DFT results

When NbGe2(10-10) deposited on ScSb(100) is calculated with r²SCAN+rVV10, the work of interfacial separation is 1.55 J/m², the shortest nearest-neighbor distance across the interface is 2.88 Å and the V_CPD is -0.47 eV.